Computed values

The recoil ejection of Si from the surface of Si0.5Ge0.5(100)-(2×1), with one H on each dimer atom (kick along the outward normal to the Si atom, which has 3 Si-Ge and 1 Si-Si bonds to the surface and lies 2.69 Å below the highest atom, 1.22 nm² cell at 0 K) was studied in r2SCAN molecular dynamics (remark: not checked against measurements; it probably has to squeeze past another atom), where its critical recoil energy equals 11.3 eV and its threshold recoil energy / frozen-atom removal energy equals 1.33.